Calculated properties

crystal  symmetry  system  theory  remark  result
OH adsorbed on Mo/Si-terminated tetragonal MoSi2(110)  -  -  rev-vdW-DF2  this method missed its lab check  energy of formation from H$_{2}$O(g) and H$_{2}$(g) -0.86 eV
alpha-quartz SiO2  P3221  N on O's site next to N on O's site, charge +1, spin 1/2, about C1 symmetry, nucleus: Si with 3 O at 1.58 to 1.61 Å and 1 N at 1.81 Å, 1.81 Å from the atom with the most spin  PBEsol on HSE06 geometries  -  atomic spin population (Voronoi partitioning) 0.007 electrons
clean (110) surface of molybdenum  -  reaction [C4H7O]* + Ru(EtCp)2 → EtCp* + [C4H7O]Ru(EtCp)* (Ru(EtCp)2 = bis(ethylcyclopentadienyl)ruthenium) at a full inhibitor layer of butanal (bound by butanal → C4H7O* + ½ H2; 5.9 per nm²), less one molecule per cell,, 1.54 nm² periodic slab, gas held at 10 Pa  transition-state theory on r2SCAN+rVV10  not checked against measurements; from a constrained structure, not a true saddle; the final products' energy is unknown; with estimated vibrations  log10 of the net rate per site in s⁻¹ at 150 °C, ignoring competing reactions -65.2; log10 of the net rate per site in s⁻¹ at 250 °C, ignoring competing reactions -53.0; log10 of the net rate per site in s⁻¹ at 350 °C, ignoring competing reactions -44.7
bare monoclinic HfO2(-111)  -  Cl atom (bonded to 2 Hf of the surface) of reacted Cl2 (split into Cl (on O) and Cl (on Hf)), coverage 0.76 per nm²  r2SCAN ΔSCF on r2SCAN+rVV10 geometries  not checked against measurements; other products may be lower  chemical shift ΔE$_{b}$ of the chlorine 2p3/2 binding energy relative to chlorine bonded to chlorine in Cl$_{2}$ vapour -4.47 eV; Cl 2p3/2 BE shift due to initial-state effects (reference: Cl attached to one Cl in an isolated Cl$_{2}$ molecule) -2.38 eV; final-state part of ΔBE(Cl 2p3/2) vs. Cl bonded to Cl in Cl$_{2}$(g) -2.09 eV
2H-MoTe$_{2}$  No. 194  P on the Mo site  r2SCAN+rVV10  this charge state isn't settled  r$_{min}$(P–Te), charge state q = +1 2.62 angstrom; off-center distance of the P dopant, charge state +1 1.09 angstrom
wurtzite Al$_{0.75}$Sc$_{0.25}$N doped with 2.08% Y on the cation sites  -  relaxed lattice parameters and positions (zero stress), one Al$_{35}$Sc$_{12}$YN$_{48}$ SQS, no configurational averaging  r2SCAN+rVV10  this method missed its lab check  ε$_{∞}$ perpendicular to c 4.86; high-frequency relative permittivity ε$_{∞}$ along c 5.06
amorphous mixed oxide of indium, gallium and zinc in the atomic proportions 1:1:2  -  Zn atom (bonded to 4 O; 3.35 Å from the defect) at an O vacancy holding one H (charge +1; as H on metal; the missing O was bonded to 1 In and 2 Zn; nearest metals Zn at 1.8 Å, Zn at 1.9 Å, In at 2.8 Å, Zn at 2.8 Å and Zn at 3.3 Å)  r2SCAN  such values missed their lab check; a learned potential made the glass; the sign means little, as η is near 1  ⁶⁷Zn quadrupole coupling constant (C_Q) 13.4 MHz; η (EFG) 0.91
reaction Ti(Cp)* + H* → Ti* + CpH* on Si-terminated C49-TiSi2(021) (axes a < c < b)  -  -  rev-vdW-DF2  this method puts whole depositions too far uphill  reaction energy E$_{rxn}$, non-interacting separate adsorbates 1.91 eV
ferroelectric orthorhombic ZrO$_{2}$  -  Mo in an interstitial position  HSE06  this charge state isn't settled  r$_{min}$(Mo–O), charge state q = +6 1.83 angstrom; r$_{min}$(Mo–O), charge state q = +5 1.85 angstrom; r$_{min}$(Mo–O), charge state q = +4 1.93 angstrom; r$_{min}$(Mo–O), charge state q = +3 2.01 angstrom; r$_{min}$(Mo–O), charge state q = +2 2.03 angstrom; r$_{min}$(Mo–O), charge state q = +1 2.08 angstrom
gaseous ZrCl2(OMe)  -  name: dichloro(methoxo)zirconium  ωB97M-V without VV10//ωB97X-D3(BJ)  -  permanent electric dipole moment 3.40 D
the reaction Ta((CH3)3CN)(N(CH3)2)2(NH3)* → Ta((CH3)3CN)(HN(CH3)2)(N(CH3)2)(NH2)* on N-terminated ε-TaN(10-11)  -  -  optB88-vdW//rev-vdW-DF2  the same calculation in rev-vdW-DF2 missed its lab check  activation barrier relative to the adsorbed reactant 0.80 eV
InGaZnO$_{4}$ (amorphous)  -  In atom (bonded to 5 O; 3.67 Å from the defect) at an O vacancy holding one H (charge -1; as H on metal; the missing O was bonded to 2 Ga and 1 Zn; nearest metals Zn at 1.6 Å, Ga at 1.8 Å, Ga at 1.9 Å, Zn at 3.2 Å and In at 3.3 Å)  LAK on r2SCAN geometries  such values missed their lab check, which had only other elements; a learned potential made the glass; it may ionize in a larger cell; metals trap two of the electrons, and in HSE06 such forms are almost never as stable as charge +1  C_Q(¹¹⁵In) 192 MHz
three-coordinated Si defect (2 × N, 1 × O neighbors) near the interface of Si(001) with Si$_{2}$N$_{2}$O  -  3.4 Å into the amorphous Si2N2O from interface 2, total charge 0, reaction: Si-H + HF → Si-F + H2  r2SCAN  one path at one site in one model; the reactants have a lower arrangement; only H's modes are counted; not checked against measurements  ZPE correction to the forward barrier (H) -0.123 eV; forward-barrier shift from zero-point motion with deuterium -0.087 eV; ZPE(transition state) − ZPE(final state) for hydrogen 0.060 eV; zero-point shift of the backward barrier, ²H 0.043 eV; ZPE correction to ΔE$_{rxn}$ with ordinary hydrogen (protium) -0.184 eV; difference in zero-point energy between products and reactants, with deuterium -0.130 eV
the reaction 1/2 [RuF5]2(g) + 5 Al(CH3)3(g) → Ru(s) + 5 Al(CH3)2F(g) + 5 CH3(g)  -  -  ωB97M(2) with measured sublimation enthalpies  the same calculation in ωB97M-V missed its lab check  heat of reaction at 298 K (ΔH) -2.98 eV
elementary step CH$_{2}$C(CH$_{2}$)NH$_{2}$* + * → CH$_{2}$C(CH$_{2}$)NH* + H* on NiSi$_{2}$(111) with Si termination  -  -  RPBE//rev-vdW-DF2  not checked against measurements  reaction energy E$_{rxn}$, non-interacting separate adsorbates -0.22 eV
amorphous Al$_{2}$O$_{3}$ with 7.2×10¹⁴ OH/cm²  -  reaction C2F3O2* + H* → CF3COOH at a full inhibitor layer of CF3COOH (bound by CF3COOH + OH* → C2O2F3* + H2O; 3.6 per nm²), 1.11 nm² supercell  transition-state theory on rev-vdW-DF2//r2SCAN+rVV10  r2SCAN+rVV10 missed its lab check on layers' densities and losses; one patch of a glass that a learned potential made; the slab has a lower form  Arrhenius activation energy of the forward reaction at 250 °C 0.71 eV; common logarithm of the forward-reaction rate coefficient in s⁻¹ at 250 °C 6.3; log10 of the reverse rate constant in s⁻¹ at 250 °C 12.5; Arrhenius activation energy for desorption of the gaseous product at 250 °C 0.66 eV; base-10 logarithm of the product desorption rate constant in s⁻¹ at 250 °C 11.1
Si(100)-(2×1), with one H on each dimer atom  -  one impact of a neutral 25 eV Ar atom, incident along the normal, on a line that passes 0.35 Å from H 1.4 Å above the top and 0.28 Å from Si at the top, slab at 0 K, depths below the host's highest atom, negative above it  r2SCAN molecular dynamics  one trajectory, not a mean  kinetic energy (KE) of the substrate atoms at a simulation time of 1.2 fs 0.00 eV; kinetic energy (KE) of the substrate atoms at a simulation time of 7.1 fs 0.00 eV; kinetic energy (KE) of the substrate atoms at a simulation time of 13.1 fs 0.09 eV; kinetic energy (KE) of the substrate atoms at a simulation time of 19.6 fs 2.01 eV; kinetic energy (KE) of the substrate atoms at a simulation time of 26 fs 3.03 eV; kinetic energy (KE) of the substrate atoms at a simulation time of 33.2 fs 6.92 eV
Re$_{3}$N  No. 187  grain-boundary-free, perfectly rough surfaces (p = 0), orientationally averaged  PBEsol + a Boltzmann size-effect model  not checked against measurements; its bulk resistivity comes from a calculation that missed its lab check  thin-film resistivity at 295 K and 5 nm thickness 22.6 μΩ cm; thin-film resistivity at 295 K and 10 nm thickness 18.0 μΩ cm; thin-film resistivity at 295 K and 20 nm thickness 15.7 μΩ cm; thin-film resistivity at 295 K and 50 nm thickness 14.4 μΩ cm
amorphous indium-gallium oxide (3:1 In:Ga)  -  O atom (bonded to 4 In; 3.74 Å from the defect) at interstitial H (charge -1; as H on metal; nearest metals Ga at 1.7 Å, In at 1.7 Å, Ga at 2.6 Å, In at 2.9 Å and In at 3.4 Å)  r2SCAN  such values missed their lab check; a learned potential made the glass; usually not the lowest form at this charge; includes a lasting rearrangement of the glass; the sign means little, as η is near 1  ¹⁷O NMR quadrupolar coupling parameter C_Q -1.51 MHz; η (EFG) 1
4H-SiC  -  Cl–vacancy complex (Cl$_{\mathrm{C}}$–V$_{\mathrm{C}}$), hexagonal–hexagonal C site pair, spin magnetic moment 1 μB at charge +2 and 0 μB at charge +1, in a higher-lying local minimum at charge +2  HSE06  -  E(+1/+2) - E$_{VBM}$ 1.31 eV; E$_{CBM}$ - E(+1/+2) 1.83 eV
amorphous TiO$_{2}$ with 4.1×10¹⁴ OH/cm²  -  tricarbonyl(trimethylenemethane)ruthenium adsorbed on a full inhibitor layer of ethanol (bound by EtOH + OH* → C2H5O* + H2O; 4.1 per nm²), less one molecule per cell,, 1.46 nm² supercell  optB88-vdW//r2SCAN+rVV10  not checked against measurements; one patch of a glass that a learned potential made  molecular E$_{ads}$, negative for exothermic adsorption -0.81 eV
non-crystalline Si$_{2}$N$_{2}$O with functional groups at areal densities of 1.7 nm⁻² (NH$_{2}$), 3.4 nm⁻² (OH) and 3.4 nm⁻² (NH)  -  etch step (*NH)2(*O)Si(OH) + HCl(g) → (*NH)(*O)SiCl(OH) + *NH2 (HCl breaking the Si-N back bond), reacting Si: initial d(Si-O) = 1.62, 1.66 Å, d(Si-N) = 1.70, 1.73 Å, 1.73 Å bond broken, 1.18 nm² supercell  HSE06-D3(BJ)//r2SCAN+rVV10  r2SCAN+rVV10 missed its lab check on barriers; a higher saddle may lie on the way; its edge-sharing tetrahedra may be unusually reactive; one patch of a glass that a learned potential made; one site of one small amorphous model; the saddle covers only a later part of the step; the surface is metastable, as it has a lower form  relative TS energy (separated reactants = 0) 0.05 eV
OH/H-terminated Ge(100)-(2×1) (one of each per dimer, all OH on the same side of the dimer row)  -  band of the torsion of OH bonded to Ge (2 modes per cell), cell area 1.3 nm²  r2SCAN+rVV10  -  intensity-weighted mean harmonic frequency 326 cm-1; harmonic wavenumber ν̃ of the deuterated analogue (D instead of H) 233 cm-1
Ba-for-Al substitution at the (10$\bar{1}$0) 180° domain wall of wurtzite-structure AlN  -  zigzag IDB* wall, defect charge q = -1, A$_{wall}$ = 93 Å² per defect  r2SCAN+rVV10  not checked against measurements; uncorrected for its images' field, which can attract the wall  energy difference between the two domains (absolute value) 0.000 eV
Si$_{0.75}$Ge$_{0.25}$(001)-2×1 with H surface coverage, in-plane lattice constant fixed to that of Si (ε = −1.0%)  -  reaction SiH2(g) + H* → SiH3* (insertion in a surface bond) at a surface Si atom, 2.36 nm² surface cell  ωB97M-V//r2SCAN+rVV10  not checked against measurements; a structure isn't fully relaxed; one random arrangement of the alloy  reaction energy from separated reactants to product -2.68 eV
the reaction Al(CH3CH(CH2)CH3)2(dmap)* → Al(CH3CH(CH2)CH3)2* + dmap* on Al/Ni-terminated NiAl(110)  -  dmap: 1-dimethylamino-2-propoxide  optB88-vdW//rev-vdW-DF2  this method puts whole depositions too far uphill  reaction energy E$_{rxn}$, non-interacting separate adsorbates 0.47 eV
Ge–Ge oxidation by H$_{2}$O$_{2}$(aq) in the Ge(GeH$_{3}$)$_{2}$(OH)-GeH$_{3}$ cluster model of Ge  -  +3 explicit H2O, 1 M etchant, 1-step oxidation  ωB97M-V/C-PCM//B3LYP-D4  this method missed its lab check  Gibbs energy change ΔG for forming the prereaction complex from the separated reactants at 25 °C 21.6 kJ/mol; Gibbs free energy change from the separated reactants to the product complex at 25 °C -342.7 kJ/mol
the gas-phase ion-pair formation e⁻ + MnOBr2 → MnOBr⁺ (rearranged) + Br⁻ + e⁻  -  -  r2SCAN-D4//ωB97X-D3(BJ)  not checked against measurements  E$_{th}$ (thermochemical, 0 K) 9.39 eV
AlH$_{3}$(N(CH$_{3}$)$_{3}$)/Cu(111)  -  -  rev-vdW-DF2  -  vibrational zero-point energy change accompanying adsorption 0.03 eV; net charge of the adsorbed species by Bader analysis 0.32 e; ΔΦ$_{ads}$ at an area of 0.9 nm² per adsorbate -1.83 eV; harmonic ν$_{max}$ of the adsorbate 3043 cm-1
the aqueous equilibrium [Ru(SO4)(H2O)5]⁺ ⇌ [Ru(SO4)(OH)(H2O)4] + H⁺  -  ligand, in any protonation state: sulfate  r2SCAN-D4/SMD//B3LYP-D4 with 12 explicit outer waters  the same calculation in ωB97M-V/SMD missed its lab check; the method's mean absolute error on like measurements is 2.6 log units; a structure keeps a stray imaginary mode  acid dissociation constant (pKa) at 25 °C 1.6
amorphous mixed oxide of indium, gallium and zinc in the atomic proportions 4:2:3  -  O atom (neighbours Zn at 1.89 Å (which has 4 O), Zn at 2.00 Å (4 O), In at 2.11 Å (4 O), In at 2.35 Å (6 O); 3.77 Å from the defect) at an O vacancy holding one H (charge 0; as H on metal; the missing O was bonded to 2 In and 1 Zn; nearest metals In at 1.8 Å, Zn at 2.0 Å, In at 2.2 Å, In at 3.5 Å and Ga at 3.5 Å)  HSE06 on r2SCAN geometries  a learned potential made the glass; it may ionize in a larger cell; this form is never the stable one in HSE06  N$_{s}$↑ − N$_{s}$↓ in the atom's PAW sphere 0.007 electrons; p-projected spin density integrated over the atomic PAW sphere 0.058 electrons
amorphous Si$_{3}$N$_{4}$ surface with 4.3 NH$_{2}$ nm⁻² and 4.3 NH nm⁻²  -  reaction N-H* + Ru(PhEt)(Et-chd) → N-Ru(Et-chd)(PhEt·H)* (Ru(PhEt)(Et-chd) = (1-ethyl-1,4-cyclohexadiene)(ethylbenzene)ruthenium), 1.16 nm² supercell  optB88-vdW//r2SCAN+rVV10  r2SCAN+rVV10 missed its lab check on barriers; a lower path may exist; crowded by its periodic images; its edge-sharing tetrahedra may be unusually reactive; one patch of a glass that a learned potential made; the reference surface relaxed to a lower form; the slab has a lower form  E$_{TS}$ − E(separated reactants) 0.72 eV